DFT results

compound & symmetry & case & theory & share of the ballistic conductance (layer 1 from the top, Hf/N) [%] & share of the ballistic conductance (layer 2 from the top, Hf/N) [%] & share of the ballistic conductance (layer 3 from the top, Hf/N) [%] \\
\hline
HfN & #225 & freestanding 1.13-nm-thick (100)-oriented thin film, 5 atomic layers, 300 K, current along [011], by projection on atomic spheres & DFT-r2SCAN & 19.9 & 21.3 & 17.7 \\